Task: estimate the r²SCAN result for the sodium copper oxide Na2CuO2 (No. 71).
Answer: largest atomic magnetic moment 0.60 μ_B, saturation magnetisation μ_0M_s 0.00 T and energy advantage of parallel spin alignment over the best alternative arrangement -13 meV per magnetic atom

Q: What does r²SCAN give for cementite-type Co3C?
A: The largest atomic magnetic moment is 1.38 μ_B, the saturation magnetisation μ_0M_s is 1.27 T, the magnitude of the spin polarisation of the Fermi-level density of states is 60 % and the energy advantage of parallel spin alignment over the best alternative arrangement is 43 meV per magnetic atom.

Q: What does PBE give for intermetallic MnAu2 (No. 65)?
A: The largest atomic magnetic moment is 3.94 μ_B, the saturation magnetisation μ_0M_s is 0.92 T, the magnitude of the spin polarisation of the Fermi-level density of states is 42 % and the energy advantage of parallel spin alignment over the best alternative arrangement is 43 meV per magnetic atom.
In experiments on MnAu2 (CaC2 type, I4/mmm), the ordered moment is 3 μB (for Mn). In experiments on MnAu2 (tetragonal, I4/mmm), the saturation moment per atom is 1.16 μB (in a saturating field, field-induced ferromagnetic state, extrapolated to infinite field and 0 K, magnetization).

Task: estimate the r2SCAN+U result for double perovskite LiLa2MoO6.
Answer: largest atomic magnetic moment 0.51 μ_B, saturation magnetisation μ_0M_s 0.09 T and energy advantage of parallel spin alignment over the best alternative arrangement 1 meV per magnetic atom

Task: estimate the r2SCAN+U result for NaCaTiOsO6 (No. 4).
Answer: largest atomic magnetic moment 1.22 μ_B, saturation magnetisation μ_0M_s 0.00 T and energy advantage of parallel spin alignment over the best alternative arrangement -126 meV per magnetic atom

Q: What does r2SCAN+U give for the iron chromium vanadium oxide FeCrVO7 (No. 9)?
A: The largest atomic magnetic moment is 3.94 μ_B, the saturation magnetisation μ_0M_s is 0.00 T and the energy advantage of parallel spin alignment over the best alternative arrangement is -4 meV per magnetic atom.

Q: What does r²SCAN give for intermetallic EuIrIn4 (No. 63)?
A: The largest atomic magnetic moment is 6.83 μ_B, the saturation magnetisation μ_0M_s is 0.00 T, the magnitude of the spin polarisation of the Fermi-level density of states is 0.0 % and the energy advantage of parallel spin alignment over the best alternative arrangement is -11 meV per magnetic atom.

Q: What does r²SCAN give for intermetallic Co6Rh (No. 148)?
A: The largest atomic magnetic moment is 2.02 μ_B, the saturation magnetisation μ_0M_s is 1.79 T, the magnitude of the spin polarisation of the Fermi-level density of states is 66 % and the energy advantage of parallel spin alignment over the best alternative arrangement is 236 meV per magnetic atom.

Task: estimate the r²SCAN result for the europium iridium silicide EuIrSi (No. 62).
Answer: largest atomic magnetic moment 6.66 μ_B, saturation magnetisation μ_0M_s 0.00 T, magnitude of the spin polarisation of the Fermi-level density of states 0.0 % and energy advantage of parallel spin alignment over the best alternative arrangement -4 meV per magnetic atom

Task: estimate the PBE result for Eu2VO4 (I4/mmm).
Answer: largest atomic magnetic moment 6.42 μ_B, saturation magnetisation μ_0M_s 1.56 T and magnitude of the spin polarisation of the Fermi-level density of states 70 %

Q: What does r2SCAN+U give for the manganese fluoride MnF3 (No. 12) (remark: the magnetic order is undecided)?
A: The largest atomic magnetic moment is 3.34 μ_B, the saturation magnetisation μ_0M_s is 0.92 T and the energy advantage of parallel spin alignment over the best alternative arrangement is 0.0 meV per magnetic atom.
In the lab, MnF3 (monoclinic, C2/c) shows an ordered moment of 4 μB (for Mn, neutron diffraction).

Q: What does r²SCAN give for the bismuth vanadium oxide Bi2VO5 (No. 36) (remark: the magnetic order is undecided)?
A: The largest atomic magnetic moment is 0.74 μ_B, the saturation magnetisation μ_0M_s is 0.10 T and the energy advantage of parallel spin alignment over the best alternative arrangement is 0.0 meV per magnetic atom.

Q: What does r2SCAN+U give for LiCuCoF6 (P42nm)?
A: The largest atomic magnetic moment is 3.08 μ_B, the saturation magnetisation μ_0M_s is 0.00 T and the energy advantage of parallel spin alignment over the best alternative arrangement is -17 meV per magnetic atom.

Task: estimate the r²SCAN result for the cobalt titanium vanadium sulfide CoTiVS4 (No. 8).
Answer: largest atomic magnetic moment 1.97 μ_B, saturation magnetisation μ_0M_s 0.00 T, magnitude of the spin polarisation of the Fermi-level density of states 0.0 % and energy advantage of parallel spin alignment over the best alternative arrangement -73 meV per magnetic atom

Task: estimate the r²SCAN result for Ca2FeSbO6 (P21/c).
Answer: largest atomic magnetic moment 3.92 μ_B, saturation magnetisation μ_0M_s 0.00 T and energy advantage of parallel spin alignment over the best alternative arrangement -36 meV per magnetic atom

Task: estimate the r²SCAN result for the rubidium chromium selenide Rb3CrSe4 (No. 42).
Answer: largest atomic magnetic moment 1.40 μ_B, saturation magnetisation μ_0M_s 0.04 T, magnitude of the spin polarisation of the Fermi-level density of states 100 % and energy advantage of parallel spin alignment over the best alternative arrangement 7 meV per magnetic atom